DFT results

Q: What does LDA give for few-layer WSe$_{2}$ (N = 3, stacking order AbA BcB CbC) (sites labeled bottom to top, uppercase for anions and lowercase for cations) (remark: not checked against measurements)?
A: The VB edge position relative to E$_{vac}$ on the upper side is -5.130 eV and the conduction band minimum relative to the top vacuum level is -4.048 eV.

Q: What does rev-vdW-DF2 with spin-orbit coupling give for a 5-layer stack of GaSe in AbbA CaaC AbbA CaaC AbbA stacking (sites labeled bottom to top, uppercase for anions and lowercase for cations) (remark: not checked against measurements)?
A: The valence band edge vs. the vacuum level above the top surface (at 0.07 of the way along Γ→K) is -5.363 eV, the wavefunction weight on layer 1 from the bottom at the valence band edge E$_{v}$ is 10 %, the wavefunction weight on layer 2 from the bottom at the valence band edge E$_{v}$ is 24 %, the wavefunction weight on layer 3 from the bottom at the valence band edge E$_{v}$ is 31 %, the wavefunction weight on layer 4 from the bottom at the valence band edge E$_{v}$ is 24 % and the wavefunction weight on layer 5 from the bottom at the valence band edge E$_{v}$ is 10 %.

Q: What does HSE06 on r2SCAN+rVV10 geometries give for a 5-layer stack of WS2 in AbA BcB CaC BcB CbC stacking (sites labeled bottom to top, uppercase for anions and lowercase for cations) (remark: not checked against measurements)?
A: The valence band maximum at the Γ point with respect to the top-surface vacuum level is -5.505 eV, the wavefunction weight on layer 1 from the bottom at the valence band edge E$_{v}$ is 4 %, the wavefunction weight on layer 2 from the bottom at the valence band edge E$_{v}$ is 25 %, the wavefunction weight on layer 3 from the bottom at the valence band edge E$_{v}$ is 42 %, the wavefunction weight on layer 4 from the bottom at the valence band edge E$_{v}$ is 24 % and the wavefunction weight on layer 5 from the bottom at the valence band edge E$_{v}$ is 4 %.

Task: estimate the HSE06 on r2SCAN+rVV10 geometries result for multilayer MoSe$_{2}$ with 6 layers in AbA–BcB–AbA–BcB–AbA–BcB registry (sites labeled bottom to top, uppercase for anions and lowercase for cations) (remark: not checked against measurements).
Answer: valence band maximum at the Γ point with respect to the top-surface vacuum level -5.435 eV, wavefunction weight on layer 1 from the bottom at the valence band edge E$_{v}$ 3 %, wavefunction weight on layer 2 from the bottom at the valence band edge E$_{v}$ 18 %, wavefunction weight on layer 3 from the bottom at the valence band edge E$_{v}$ 29 %, wavefunction weight on layer 4 from the bottom at the valence band edge E$_{v}$ 31 % and wavefunction weight on layer 5 from the bottom at the valence band edge E$_{v}$ 16 %

Task: estimate the optB86b-vdW result for a stack of 5 MoS$_{2}$ monolayers arranged as AbA BcB AbA CaC AbA (sites labeled bottom to top, uppercase for anions and lowercase for cations) (remark: not checked against measurements).
Answer: VB edge position relative to E$_{vac}$ on the upper side -5.485 eV and conduction band minimum relative to the top vacuum level -4.522 eV

Task: estimate the optB86b-vdW result for a 5-layer stack of BN in Ab Ca Bc Cb Bc stacking (sites labeled bottom to top, uppercase for anions and lowercase for cations) (remark: not checked against measurements).
Answer: VB edge position relative to E$_{vac}$ on the upper side -6.004 eV and conduction band minimum relative to the top vacuum level -1.832 eV

Q: What does r2SCAN+rVV10 give for bilayer α-In$_{2}$Se$_{3}$ with AcBbA BcCaB stacking (tetrahedral sides facing each other) (strain: +2% biaxial, stacking order: bottom → top, anions: uppercase) (remark: not checked against measurements; a layer's own planes slip at some shifts, so it may keep its form only by symmetry)?
A: The E$_{v}$ relative to the top-surface vacuum level (maximum at k = 0.35 × ΓM from Γ) is -6.797 eV, the wavefunction weight on layer 1 from the bottom at the valence band edge E$_{v}$ is 93 %, the wavefunction weight on layer 2 from the bottom at the valence band edge E$_{v}$ is 7 %, the Γ-valley conduction band edge E$_{c}$ relative to the vacuum level on the upper side is -5.944 eV, the CBM weight on layer 1 from the bottom is 47 % and the CBM weight on layer 2 from the bottom is 53 %.

Q: What does rev-vdW-DF2 with spin-orbit coupling give for an antiparallel bilayer of GaS in AbbA CbbC stacking (sites lettered from the bottom, anions in capitals) (remark: not checked against measurements)?
A: The valence band edge vs. the vacuum level above the top surface (at 0.17 of the way along Γ→K) is -6.128 eV, the wavefunction weight on layer 1 from the bottom at the valence band edge E$_{v}$ is 50 %, the wavefunction weight on layer 2 from the bottom at the valence band edge E$_{v}$ is 50 %, the Γ-valley conduction band edge E$_{c}$ relative to the vacuum level on the upper side is -4.102 eV, the CBM weight on layer 1 from the bottom is 50 % and the CBM weight on layer 2 from the bottom is 50 %.